Calculated properties

Within r2SCAN meta-GGA, tetragonal AcBa2F8Tl (space group #119) is found to have a ΔH_f of -3.90 eV atom⁻¹.
CsRuHBr6 (space group P-1) was studied in r2SCAN+rVV10, where its electron effective mass m* equals 38.00 m0.
rhombohedral BrLaRh (space group #166) was studied in r2SCAN+rVV10, where its cell volume per atom equals 28.4 Å^3/atom.
trigonal H8K3RbZn2 (space group #164) was studied in r2SCAN shifted to the HSE06 gap, where its refractive index at 589 nm (E ⊥ c) equals 1.68 and its n (E ∥ c, λ = 589 nm) equals 1.71.